Computed values

Crystal	Symmetry	Theory	Result	experiment
SrIn2As2	P63/mmc	optB86b-vdW	heat of formation -0.64 eV/atom	-
columbite CoNb2O6	-	PBE0	calculated Eg 4.60 eV	-
goslarite (ZnSO4·7H2O)	-	r2SCAN+rVV10	length of lattice vector a 6.661 angstrom; lattice parameter b 11.720 angstrom; cell parameter along the c axis 11.847 angstrom	-
AuCl3	P21/c	SCAN	heat of formation -0.46 eV/atom	formation enthalpy -118.4 kJ/mol (298 K)